At the mBEEF level, K at the La position ($\mathrm{K_{La}}$) in TaLaBa$_{2}$O$_{6}$ in R$\bar{3}$, No. 148 (site fraction 1/4) shows a net spin magnetisation per cell of 1.999 Bohr magnetons and a largest atomic spin magnetic moment of 0.141 Bohr magnetons.
According to r²SCAN+rVV10, Cu substituting for Mg in MgZrN2 in Pnma (1 in 8) has a net spin magnetisation per cell of 1 Bohr magnetons and a largest atomic spin magnetic moment of 0.487 Bohr magnetons.
At the DFT (LDA) level, a neutral Hf monovacancy ($\mathrm{V_{Hf}}$) in TiHfSi$_{2}$O$_{8}$ in C222, No. 21 (supercell of 48 atoms) shows a net spin magnetisation per cell of 4 Bohr magnetons and a largest atomic spin magnetic moment of 0.709 Bohr magnetons.
At the rVV10 level, neutral antisite Co on the Nb sublattice ($\mathrm{Co_{Nb}}$) in CoNbTe$_{2}$ in P3m1, No. 156 (supercell of 36 atoms) (remark: doubtful: the moment doesn't fit the electron count, so bands are partly filled on this k-mesh) shows a net spin magnetisation per cell of 3.75 Bohr magnetons and a largest atomic spin magnetic moment of 1.927 Bohr magnetons.